AlInO in Pm; r²SCAN; crystallographic density D<sub>x</sub> 5.43 g/cc; signed distance to the hull of all other phases (positive above) 70 meV/atom; cohesion energy 4.71 eV per atom; total DOS at the Fermi energy 0.20 per eV per atom